DFT (LDA) run on CsKBiF6 (P3m1) (remark: doubtful: it includes the strain energy of another functional's geometry) finished: E_mix (ref. Cs2BiF6 and K2BiF6, both P-3m1) = 10.79 meV atom⁻¹